DFT results

[DFT-LDA] Ta2Si3C4Ge (I-4m2), (110)-plane biaxial strain: -3%: density of states within about 0.2 eV of the Fermi level = 0.535 states/eV per atom
[SOGGA11] Mg2NbIn (P4/mmm): density of states within about 0.2 eV of the Fermi level = 0.406 states/eV per atom, mean Fermi velocity = 4.108 10⁵ m/s, shear modulus (Hill average) = 46.78 GPa, Young's modulus (Hill average) = 114.1 GPa, elastic constant C11 = 122.2 GPa, elastic constant C12 = 55.32 GPa
[r2SCAN-L] VPtGa2 (P4/mmm): density of states within about 0.2 eV of the Fermi level = 0.673 states/eV per atom, mean Fermi velocity = 3.382 10⁵ m/s
[rVV10] Ta2VMnCo2 (C2/m): density of states within about 0.2 eV of the Fermi level = 1.274 states/eV per atom, spin polarisation near the Fermi level = -9.57 %, largest spin moment on one atom = 1.030 μB
[rVV10] Zr3S5Te (P3m1), uniaxial strain ∥ [11-20]: +3%, transverse dimensions constant: density of states within about 0.2 eV of the Fermi level = 0.247 states/eV per atom, energy relative to the unstrained cell = 7.173 meV/atom, uniaxial stress, positive in tension = 3.177 GPa
[r2SCAN meta-GGA] Pd4Se (P-42_1c), (001)-plane biaxial strain: -2%: density of states within about 0.2 eV of the Fermi level = 0.455 states/eV per atom, energy relative to the unstrained cell = 5.212 meV/atom, mean in-plane stress, positive in tension = -2.479 GPa
[r2SCAN+rVV10] ZrVNi2Ge4 (P4mm), in the ZrTiNi2Ge4 lattice: density of states within about 0.2 eV of the Fermi level = 0.503 states/eV per atom, spin polarisation near the Fermi level = -26.05 %, largest spin moment on one atom = 1.120 μB
[BLYP] HfCu2In (Fm-3m): density of states within about 0.2 eV of the Fermi level = 0.358 states/eV per atom, mean Fermi velocity = 6.817 10⁵ m/s
[LDA (VWN)] TiTaAl2 (Pmmm): density of states within about 0.2 eV of the Fermi level = 0.652 states/eV per atom, mean Fermi velocity = 4.117 10⁵ m/s
[DFT-LDA] CsZn4P2As (P4/mmm), in the CsCd4P2As lattice: density of states within about 0.2 eV of the Fermi level = 0.192 states/eV per atom
[HSE06 hybrid DFT] Ta4Cr (R-3m): density of states within about 0.2 eV of the Fermi level = 0.841 states/eV per atom
[DFT (PBEsol)] Ba2Rh2Zn (R-3m), (0001)-plane biaxial strain: -0.8% (remark: doubtful: the cells may differ in a second way, such as a distortion that only some of them made, so their differences needn't come from the stated change): density of states within about 0.2 eV of the Fermi level = 0.932 states/eV per atom, mean in-plane stress, positive in tension = 0.003 GPa